hybrid DFT (HSE06) run on Ag2O in Fd-3m finished: volumetric mass density = 3.563 g cm⁻³, average nearest-neighbour interatomic distance = 2.062 Å, lattice parameter a = 9.524 Å, ⟨d⟩ from the Ag site to its 2 NNs = 2.062 Å; vs observed: Ag2O (cubic, Pn-3m): density = 7.143 g/cm³ (289.8 K)
rVV10 run on fcc Rn finished: elastic stiffness constant C44 = 4.83 GPa, Hill-averaged Poisson ratio = 0.291